First-principles data

zinc blende cadmium telluride [F$\bar{4}$3m], Te-site As next to H in an interstitial position, charge 0, atom: Cd with 1 As at 2.62 Å and 3 Te at 2.86 to 2.87 Å, 2.6 Å from the defect by r2SCAN ΔSCF (remark: such values missed their lab check, which had only other elements) → ΔBE(Cd 3d) vs. defect-free bulk -0.19 eV, initial-state component of the cadmium 3d XPS chemical shift, referenced to the defect-free host -0.17 eV, final-state term of the Cd 3d CLS (referenced to the defect-free bulk) -0.02 eV